Calculations on orthorhombic ZrSe$_{2}$ (Pbca) with DFT-r2SCAN yield a volume per atom of 23 Å³/atom. Calculations on GaAlB2As4 (Amm2) with Hartree-Fock+SOC yield a volume per atom of 19 Å³/atom. Calculations on tetragonal ordered Mg$_{0.5}$Cd$_{0.5}$Se (P$\bar{4}$m2) with MACE-MPA-0 (machine-learned potential) yield a volume per atom of 29 Å³/atom. With rVV10, we obtain for hexagonal W$_{2}$N$_{3}$ a volume per atom of 12 Å³/atom.